Crystal  Case  Method  Remark  Log10 of the defect's diffusivity in cm²/s (at 100 °C, Fermi level at the conduction band minimum, with trapping at charge 0)  Log10 of the defect's diffusivity in cm²/s (at 200 °C, Fermi level at the conduction band minimum, with trapping at charge 0)  Log10 of the defect's diffusivity in cm²/s (at 300 °C, Fermi level at the conduction band minimum, with trapping at charge 0)  Log10 of the defect's diffusivity in cm²/s (at 400 °C, Fermi level at the conduction band minimum, with trapping at charge 0)
oxygen vacancy (V_O) in low-density amorphous InGaZnO4 (ρ = 5.53 g/cm³)  168-atom supercell, sample 6  HISS + transition-state theory with r2SCAN prefactors  a learned potential made the glass; not checked against measurements  -31.5  -24.6  -20.1  -16.9